Calculations on MgNa2SnTe4 in I-4 (in the unit cell of MgAg2SnTe4) with HISS+SOC yield a calculated band gap Eg of 2.41 eV.
Calculations on VNb3C2P2 in P3m1 with DFT (PBEsol) (remark: without LO-TO splitting) yield a highest-frequency Γ mode without LO–TO splitting of 636 cm⁻¹.
With PET-OMat-S (machine-learned potential), we obtain for CuAl2AsS2 in I-4m2 a frequency of the lowest Γ-point optical mode (negative values denote imaginary frequencies) of 77.53 cm⁻¹.
Calculations on HfAsP in P4/nmm with HSE03 yield an average DOS within approximately ±0.2 eV of the Fermi level of 0.302 states/eV per atom.
With DFT (r2SCAN), we obtain for Ag2AlGaO4 in P-6m2 (2 + 2 superlattice) (remark: doubtful) a reciprocal of the direction-averaged inverse hole effective mass of 1.300 mₑ.
Calculations on orthorhombic CrB ([100], [010] shear strain component = +3.6%) with SevenNet-l3i5 (machine-learned potential) yield a frequency of the lowest Γ-point optical mode (negative values denote imaginary frequencies) of 195.1 cm⁻¹.
With PET-OMat-S (machine-learned potential), we obtain for W4Ni3 in P6/mmm an elastic stiffness coefficient c44 of 84.19 GPa, a Poisson's ratio (Hill) of 0.319, a polycrystalline longitudinal elastic wave velocity vl of 5.086 km s⁻¹, a polycrystalline transverse sound velocity of 2.621 km s⁻¹ and a Debye temperature from elastic constants of 365.0 K.
Calculations on K2YBiS4 in P2/m (uniaxial strain ∥ [100]: +1.5%) with evGW0@PBEsol yield a calculated minimum direct energy gap of 3.357 eV.
Calculations on In4AlP4Sb in R3m with PET-MAD-S 1.6 (machine-learned potential) yield a frequency of the lowest Γ-point optical mode (negative values denote imaginary frequencies) of 31.57 cm⁻¹, a Tr(κL)/3 at 300 K of 11.14 W/mK, a phonon thermal conductivity perpendicular to the c-axis at 300 K of 14.14 W/mK, a κL,c(300 K) of 5.134 W/mK and a mean phonon thermal conductivity κph at 300 K, excluding phonon-isotope scattering of 11.18 W/mK.
Calculations on Zn4PbGeO8 in F-43m with PET-MAD-S 1.6 (machine-learned potential) yield an atomic volume of 11.3 Å³ per atom.
With DFT (r2SCAN), we obtain for NaLiMg2B2N4 in C222 an average bond length from Na to its 4 closest atoms of 2.246 Å.
Calculations on Sc2ZnAg in Fm-3m with hybrid DFT (HSE06) yield a calculated band gap Eg of 0.00 eV.